Task: estimate the r2SCAN result for the (11-20) surface of Ir3Al4 (R-3m).
Answer: work function 4.9 eV

Q: What does r2SCAN give for Ti₅N₂(211̄) surface (C2/c, no. 15)?
A: The work function is 3.2 eV.

Task: estimate the r2SCAN+rVV10 result for the (311) surface of VZn6 (Fm-3m).
Answer: work function 4.1 eV

Task: estimate the r2SCAN result for C15 Laves phase Pd₂Ba(311) surface.
Answer: work function 2.8 eV

Q: What does r2SCAN give for the (10-14) surface of LuZrN2 (R-3m)?
A: The work function is 1.9 eV.

Q: What does r2SCAN give for Pt₅YSi(113) surface (P4/mmm, no. 123)?
A: The work function is 4.9 eV.

Q: What does r2SCAN give for Zn₃Ta(111) surface (Pm3̄m, no. 221)?
A: The work function is 4.4 eV.

Task: estimate the r2SCAN result for Cu₃SrSi₂(201) surface (C2/m, no. 12).
Answer: work function 3.2 eV

Task: estimate the r2SCAN result for HgTh₂(112) surface (I4/mcm, no. 140).
Answer: work function 3.5 eV

Q: What does r2SCAN give for Ni₃W(001) surface (Pmmn, no. 59) (non-spin-polarized)?
A: The work function is 4.9 eV.

Q: What does r2SCAN give for GaY₂P(111) surface (Cmcm, no. 63)?
A: The work function is 3.6 eV.

Task: estimate the r2SCAN result for RhMoP(210) surface (Pnma, no. 62).
Answer: work function 4.6 eV